Calculated properties

compound	space group	functional	result
NiCuAs	P4/nmm	DFT-r2SCAN	states at the Fermi level per eV per atom of its element (Ni 3d) 0.90; states at the Fermi level per eV per atom of its element (Cu 3d) 0.19; states at the Fermi level per eV per atom of its element (As 4s) 0.054; states at the Fermi level per eV per atom of its element (As 4p) 0.55
Al2ScZr	Cmmm, #65	DFT-r2SCAN	states at the Fermi level per eV per atom of its element (Sc 3d) 0.84; states at the Fermi level per eV per atom of its element (Zr 4d) 0.93; states at the Fermi level per eV per atom of its element (Al 3p) 0.27
MgS12Ti6	C2/m, #12	DFT-r2SCAN	mean Bader basin volume (Mg) 5.7 Å³; mean Bader basin volume (Ti) 8.9 Å³; mean Bader basin volume (S) 26.1 Å³
RbGaHfBr6	P-31c	r2SCAN+rVV10	calculated least direct gap 2.93 eV; calculated band gap with spin-orbit coupling 2.79 eV
Cl2Co3O10Se4	C2/m, #12	r2SCAN+U	magnetisation 0.12 T
HfInIrNi	F-43m, #216	DFT-r2SCAN	magnetic moment 0.0 μB per atom
Ga2In2Sr	I4/mmm, #139	DFT-r2SCAN	mean Bader charge (Sr) 1.42 e; mean Bader charge (In) -0.37 e; mean Bader charge (Ga) -0.34 e
AsBi3Ni18S16	I4/mmm, #139	DFT-r2SCAN	unscreened plasma energy of free electrons 1.77 eV; least unscreened plasma energy over polarisations 1.53 eV; lowest plasmon 21.02 eV; plasmonic quality −ε1/ε2 at 633 nm 0.07; sunlight absorbed by an opaque piece 44 %; daylight through a 10 nm film 27 %
Sr3MgIr2O9	P-3m1	DFT-r2SCAN	states at the Fermi level 0.16 per eV per atom
Ag6BaP2	P4/mmm, #123	DFT-r2SCAN	volume 20 Å³ per atom
C3MoSc2	Pbam, #55	DFT-r2SCAN	permittivity at 633 nm (ε1) 1.8; permittivity at 633 nm (ε2) 13
H4Ti2Zr	Fd-3m, #227	DFT-r2SCAN	electrons per atom (filled shells, Zr 4d) 3.1; band centre from the Fermi level (filled shells, Zr 4d) -1.54 eV; electrons per atom (filled shells, Ti 3d) 3.0; band centre from the Fermi level (filled shells, Ti 3d) -1.80 eV; electrons per atom (filled shells, H 1s) 1.2; band centre from the Fermi level (filled shells, H 1s) -5.92 eV
Ag5CuZn2	Amm2, #38	DFT-r2SCAN	volume 16 Å³ per atom
PdZr3S6	R-3	DFT-r2SCAN	wavelength (dip in reflectance) 600 nm; reflectance (dip in reflectance) 26 %
CsRbCO3	C2/c	DFT-HSE06	calculated least direct gap 5.52 eV; calculated band gap with spin-orbit coupling 5.53 eV
Y2RhTe	R3m	r2SCAN+rVV10	resistivity times mean free path along worst axis 31.7 ×10⁻¹⁶ Ω m²